DFT results

At the MS1 level, Pb4STe2Se (I4/mmm, #139) (remark: doubtful: it includes the strain energy of another functional's geometry) shows an energy relative to the composition-weighted average of Pb4STe3 and Pb4SSe3 in their P4/mmm forms of 9.461 meV atom⁻¹.